Computed values

Cs₂YAsSe (P-6m2), uniaxial strain ∥ [11-20]: +1.6% by PET-OMat-S (machine-learned potential) (remark: doubtful: it relaxed to a cell whose proportions differ from the given one's by over 8%) -> E_strained − E_unstrained 0.019 meV per atom, longitudinal stress in uniaxial tension (+) or compression (−) 0.026 GPa
SiO2 (I4/mmm), -1% uniaxial strain along [100] by non-SCC DFTB (tight binding) -> E_strained − E_unstrained 0.141 meV per atom, longitudinal stress in uniaxial tension (+) or compression (−) -0.246 GPa
Rb₂PdAgF₆ (I4/mmm), -3% strain along [001], no Poisson relaxation by PET-MAD-S 1.6 (machine-learned potential) -> E_strained − E_unstrained 5.613 meV per atom, longitudinal stress in uniaxial tension (+) or compression (−) -3.969 GPa
BaSrTi2O6 (Cm), +5.4% shear strain between [100] and [010] by DFT (PBE) -> E_strained − E_unstrained 2.333 meV per atom, shear stress component 1.552 GPa